First-principles data

| Formula | Symmetry | Method | Volumetric mass density [g cm⁻³] | E_hull (compound itself excluded from the hull) [meV/atom] | Cohesive energy E_c [eV/atom] | Total density of states (TDOS) at E_F [per eV per atom] |
|---|---|---|---|---|---|---|
| TiWTc | Cmcm, no. 63 | r²SCAN | 11.97 | -8 | 6.71 | 0.41 |